DFT results

With phonons at Γ and the response to a field (r²SCAN), we obtain for antifluorite Mg<sub>2</sub>Ge in Fm-3m (temperature: 600, bands: hse06, carriers: electrons, doping: 19) a static permittivity, as AMSET was given it of 19.6 and a polar phonon's effective energy of 33 meV.
Calculations on Se8S in P1 (temperature: 600, bands: hse06, carriers: holes, doping: 19) with phonons at Γ and the response to a field (r²SCAN) yield a static permittivity, as AMSET was given it of 8.0 and a polar phonon's effective energy of 14 meV.
With phonons at Γ and the response to a field (r²SCAN), we obtain for Cu<sub>2</sub>CdSiTeS<sub>3</sub> in Cm a static permittivity, as AMSET was given it of 10.6 and a polar phonon's effective energy of 26 meV.
Calculations on olivine-type Mg<sub>2</sub>GeSe<sub>4</sub> with phonons at Γ and the response to a field (r²SCAN) yield a static permittivity, as AMSET was given it of 10.5 and a polar phonon's effective energy of 34 meV.
With phonons at Γ and the response to a field (r²SCAN+rVV10), we obtain for InGaTe<sub>2</sub> in R3m (temperature: 600, bands: hse06, carriers: electrons, doping: 19) a static permittivity, as AMSET was given it of 10.8 and a polar phonon's effective energy of 22 meV.
With phonons at Γ and the response to a field (r²SCAN+rVV10), we obtain for AuAlTe2 in I-42d (temperature: 600, bands: hse06, carriers: holes, doping: 19) a static permittivity, as AMSET was given it of 13.7 and a polar phonon's effective energy of 12 meV.